When the Ga_As–Sn_Ga complex in ZB gallium monoarsenide is calculated with HSE (remark: Ga_As–Sn_Ga(0) can rearrange into a lower defect), the binding energy (positive if they attract) (between neutral defects) is 1.71 eV.

We ran r2SCAN+rVV10 with HSE06 band edges on P on S's site in 2H-SnS2 [P-3m1] (in the growth that favours it most) (remark: further charges may be stable) and found that its formation energy with Fermi level at valence band top (charge +3) is -2.08 eV, its formation energy with Fermi level at valence band top (charge +2) is -0.50 eV, its formation energy with Fermi level at valence band top (charge +1) is 0.55 eV, its formation energy with Fermi level at valence band top (charge 0) is 1.86 eV and its formation energy with Fermi level at valence band top (charge -1) is 3.04 eV.

We ran r²SCAN on the N_P–Vac_P complex in zincblende gallium monophosphide [F-43m] (remark: N_P–v_P(-3) can rearrange into a lower defect; N_P–v_P can rearrange into a lower defect) and found that its metastable transition level above valence band (-2/-3) is 1.67 eV.

We ran r2SCAN with HSE06 band edges on O vacancy in YOF [Pnma] and found that its unpaired electrons (charge +2) is 0.00, its unpaired electrons (charge +1) is 1, its unpaired electrons (charge 0) is 0.00, its unpaired electrons (charge -1) is 1 and its unpaired electrons (charge -2) is 0.00.